DFT results

1. polar orthorhombic Hf0.5Zr0.5O2 (space group 29) with a cation-site Ti fraction of 6.25%, epitaxially strained to the (001) plane of the polar phase at +2% biaxial strain, in its own lowest-energy orientation, single Hf15Zr15Ti2O64 SQS: HSE06 on r2SCAN+rVV10 geometries (remark: not checked against measurements) highest filled level relative to the polar Pca21 film's (aligned at the anions) -0.01 eV, lowest empty level relative to the polar Pca21 film's (aligned at the anions) 0.01 eV
2. antipolar Pbca-HfO2 with 3.12% of the host cations replaced by barium and 1.56% of the oxygen sites left vacant to compensate, epitaxially strained to the (111) plane of the polar phase at +1% biaxial strain, in its own lowest-energy orientation, single Hf31BaO63 SQS: HSE06 on r2SCAN+rVV10 geometries (remark: not checked against measurements) highest filled level relative to the polar Pca21 film's (aligned at the anions) -0.06 eV, lowest empty level relative to the polar Pca21 film's (aligned at the anions) 0.15 eV
3. polar Pca2₁ HfO2 containing Sr on 3.12% of cation sites together with compensating O-site vacancies on 1.56% of O sites, epitaxially strained to the (001) plane of the polar phase at +1% biaxial strain, in its own lowest-energy orientation, single Hf31SrO63 SQS: HSE06 on r2SCAN+rVV10 geometries (remark: not checked against measurements) highest filled level relative to the polar Pca21 film's (aligned at the anions) -0.02 eV, lowest empty level relative to the polar Pca21 film's (aligned at the anions) 0.04 eV
4. antipolar Pbca-ZrO2 with 6.25% of the host cations replaced by scandium and 1.56% of the oxygen sites left vacant to compensate, epitaxially strained to the (001) plane of the polar phase at 0% biaxial strain, in its own lowest-energy orientation, single Zr30Sc2O63 SQS: HSE06 on r2SCAN+rVV10 geometries (remark: not checked against measurements) highest filled level relative to the polar Pca21 film's (aligned at the anions) -0.11 eV, lowest empty level relative to the polar Pca21 film's (aligned at the anions) -0.05 eV
5. tetragonal-phase ZrO2 with space group P42/nmc, epitaxially strained to the (001) plane of the polar phase at -1% biaxial strain, in its own lowest-energy orientation: HSE06 on r2SCAN+rVV10 geometries (remark: not checked against measurements) highest filled level relative to the polar Pca21 film's (aligned at the anions) -0.18 eV, lowest empty level relative to the polar Pca21 film's (aligned at the anions) 0.04 eV
6. antipolar Pbca-Hf0.5Zr0.5O2 with 6.25% of the host cations replaced by aluminum and 1.56% of the oxygen sites left vacant to compensate, epitaxially strained to the (001) plane of the polar phase at 0% biaxial strain, in its own lowest-energy orientation, single Hf15Zr15Al2O63 SQS: HSE06 on r2SCAN+rVV10 geometries (remark: not checked against measurements) highest filled level relative to the polar Pca21 film's (aligned at the anions) 0.00 eV, lowest empty level relative to the polar Pca21 film's (aligned at the anions) 0.14 eV
7. polar orthorhombic (Pca21) ZrO2 with Mg on 3.12% of the cation sites and compensating vacancies on 1.56% of the O sites, clamped to the polar phase's (001) plane at +2% biaxial strain, in its own lowest orientation, one quasi-random Zr31MgO63 cell: HSE06 on r2SCAN+rVV10 geometries (remark: not checked against measurements) highest filled level relative to the polar Pca21 film's (aligned at the anions) -0.01 eV, lowest empty level relative to the polar Pca21 film's (aligned at the anions) 0.04 eV
8. polar Pca2₁ Hf0.5Zr0.5O2 containing Gd on 6.25% of cation sites together with compensating O-site vacancies on 1.56% of O sites, epitaxially strained to the (111) plane of the polar phase at -2% biaxial strain, in its own lowest-energy orientation, single Hf15Zr15Gd2O63 SQS: HSE06 on r2SCAN+rVV10 geometries (remark: not checked against measurements; 4f levels left out) highest filled level relative to the polar Pca21 film's (aligned at the anions) 0.00 eV, lowest empty level relative to the polar Pca21 film's (aligned at the anions) 0.00 eV
9. monoclinic (P21/c) HfO2 with Mg on 3.12% of the cation sites and compensating vacancies on 1.56% of the O sites, clamped to the polar phase's (111) plane at -3% biaxial strain, in its own lowest orientation, one quasi-random Hf31MgO63 cell: HSE06 on r2SCAN+rVV10 geometries (remark: not checked against measurements; the monoclinic phase is strongly distorted) highest filled level relative to the polar Pca21 film's (aligned at the anions) 0.00 eV, lowest empty level relative to the polar Pca21 film's (aligned at the anions) 0.29 eV
10. Ge-doped m-ZrO2 (P21/c), 6.25 cat% Ge, epitaxially strained to the (001) plane of the polar phase at -1% biaxial strain, in its own lowest-energy orientation, single Zr30Ge2O64 SQS: HSE06 on r2SCAN+rVV10 geometries (remark: not checked against measurements) highest filled level relative to the polar Pca21 film's (aligned at the anions) 0.06 eV, lowest empty level relative to the polar Pca21 film's (aligned at the anions) -0.37 eV
11. polar orthorhombic Hf0.5Zr0.5O2 (space group 29) with a cation-site Ge fraction of 6.25%, epitaxially strained to the (111) plane of the polar phase at +2% biaxial strain, in its own lowest-energy orientation, single Hf15Zr15Ge2O64 SQS: HSE06 on r2SCAN+rVV10 geometries (remark: not checked against measurements) highest filled level relative to the polar Pca21 film's (aligned at the anions) 0.00 eV, lowest empty level relative to the polar Pca21 film's (aligned at the anions) 0.00 eV
12. polar orthorhombic (Pca21) HfO2, clamped to the polar phase's (011) plane at +3% biaxial strain, in its own lowest orientation: HSE06 on r2SCAN+rVV10 geometries (remark: not checked against measurements) highest filled level relative to the polar Pca21 film's (aligned at the anions) 0.00 eV, lowest empty level relative to the polar Pca21 film's (aligned at the anions) 0.00 eV
13. polar orthorhombic ZrO2 (space group 29) with a cation-site Ce fraction of 6.25%, epitaxially strained to the (111) plane of the polar phase at -2% biaxial strain, in its own lowest-energy orientation, single Zr30Ce2O64 SQS: HSE06 on r2SCAN+rVV10 geometries (remark: not checked against measurements) highest filled level relative to the polar Pca21 film's (aligned at the anions) 0.00 eV, lowest empty level relative to the polar Pca21 film's (aligned at the anions) 0.00 eV
14. Si:HfO2 in the antipolar Pbca phase, 6.25 cation% Si, epitaxially strained to the (001) plane of the polar phase at -2% biaxial strain, in its own lowest-energy orientation, single Hf30Si2O64 SQS: HSE06 on r2SCAN+rVV10 geometries (remark: not checked against measurements) highest filled level relative to the polar Pca21 film's (aligned at the anions) 0.08 eV, lowest empty level relative to the polar Pca21 film's (aligned at the anions) -0.30 eV
15. Ti:ZrO2 in the antipolar Pbca phase, 6.25 cation% Ti, epitaxially strained to the (111) plane of the polar phase at +3% biaxial strain, in its own lowest-energy orientation, single Zr30Ti2O64 SQS: HSE06 on r2SCAN+rVV10 geometries (remark: not checked against measurements; the polar phase is strongly distorted) highest filled level relative to the polar Pca21 film's (aligned at the anions) 0.03 eV, lowest empty level relative to the polar Pca21 film's (aligned at the anions) -0.25 eV
16. polar Pca2₁ Hf0.5Zr0.5O2 containing Ga on 6.25% of cation sites together with compensating O-site vacancies on 1.56% of O sites, epitaxially strained to the (111) plane of the polar phase at 0% biaxial strain, in its own lowest-energy orientation, single Hf15Zr15Ga2O63 SQS: HSE06 on r2SCAN+rVV10 geometries (remark: not checked against measurements) highest filled level relative to the polar Pca21 film's (aligned at the anions) 0.00 eV, lowest empty level relative to the polar Pca21 film's (aligned at the anions) 0.00 eV
17. monoclinic P21/c Hf0.5Zr0.5O2 with 6.25% cation-site Y doping and 1.56% of O sites vacant for charge compensation, epitaxially strained to the (001) plane of the polar phase at +1% biaxial strain, in its own lowest-energy orientation, single Hf15Zr15Y2O63 SQS: HSE06 on r2SCAN+rVV10 geometries (remark: not checked against measurements) highest filled level relative to the polar Pca21 film's (aligned at the anions) -0.04 eV, lowest empty level relative to the polar Pca21 film's (aligned at the anions) 0.37 eV
18. polar orthorhombic HfO2 (space group 29) with a cation-site Ti fraction of 6.25%, epitaxially strained to the (001) plane of the polar phase at -2% biaxial strain, in its own lowest-energy orientation, single Hf30Ti2O64 SQS: HSE06 on r2SCAN+rVV10 geometries (remark: not checked against measurements) highest filled level relative to the polar Pca21 film's (aligned at the anions) -0.08 eV, lowest empty level relative to the polar Pca21 film's (aligned at the anions) -0.09 eV
19. antipolar orthorhombic (Pbca) ZrO2 with Sr on 3.12% of the cation sites and compensating vacancies on 1.56% of the O sites, clamped to the polar phase's (111) plane at +1% biaxial strain, in its own lowest orientation, one quasi-random Zr31SrO63 cell: HSE06 on r2SCAN+rVV10 geometries (remark: not checked against measurements) highest filled level relative to the polar Pca21 film's (aligned at the anions) -0.07 eV, lowest empty level relative to the polar Pca21 film's (aligned at the anions) 0.19 eV
20. monoclinic P21/c HfO2 with 3.12% cation-site Ca doping and 1.56% of O sites vacant for charge compensation, epitaxially strained to the (001) plane of the polar phase at -1% biaxial strain, in its own lowest-energy orientation, single Hf31CaO63 SQS: HSE06 on r2SCAN+rVV10 geometries (remark: not checked against measurements) highest filled level relative to the polar Pca21 film's (aligned at the anions) -0.06 eV, lowest empty level relative to the polar Pca21 film's (aligned at the anions) 0.15 eV
21. Si-doped m-Hf0.5Zr0.5O2 (P21/c), 6.25 cat% Si, epitaxially strained to the (001) plane of the polar phase at -2% biaxial strain, in its own lowest-energy orientation, single Hf15Zr15Si2O64 SQS: HSE06 on r2SCAN+rVV10 geometries (remark: not checked against measurements; the monoclinic phase is strongly distorted) highest filled level relative to the polar Pca21 film's (aligned at the anions) -0.15 eV, lowest empty level relative to the polar Pca21 film's (aligned at the anions) 0.03 eV
22. antipolar orthorhombic (Pbca) Hf0.5Zr0.5O2 with Ce on 6.25% of the cation sites, clamped to the polar phase's (001) plane at 0% biaxial strain, in its own lowest orientation, one quasi-random Hf15Zr15Ce2O64 cell: HSE06 on r2SCAN+rVV10 geometries (remark: not checked against measurements) highest filled level relative to the polar Pca21 film's (aligned at the anions) -0.12 eV, lowest empty level relative to the polar Pca21 film's (aligned at the anions) 0.04 eV
23. antipolar orthorhombic (Pbca) ZrO2 with Gd on 6.25% of the cation sites and compensating vacancies on 1.56% of the O sites, clamped to the polar phase's (001) plane at +1% biaxial strain, in its own lowest orientation, one quasi-random Zr30Gd2O63 cell: HSE06 on r2SCAN+rVV10 geometries (remark: not checked against measurements; 4f levels left out) highest filled level relative to the polar Pca21 film's (aligned at the anions) -0.11 eV, lowest empty level relative to the polar Pca21 film's (aligned at the anions) -0.16 eV
24. tetragonal P42/nmc ZrO2 with Ba substituting 3.12% of the cation sites and charge-compensating vacancies on 1.56% of the O sites, epitaxially strained to the (111) plane of the polar phase at -3% biaxial strain, in its own lowest-energy orientation, single Zr31BaO63 SQS: HSE06 on r2SCAN+rVV10 geometries (remark: not checked against measurements; the tetragonal cell is distorted, and is tetragonal only on average) highest filled level relative to the polar Pca21 film's (aligned at the anions) -0.17 eV, lowest empty level relative to the polar Pca21 film's (aligned at the anions) 0.16 eV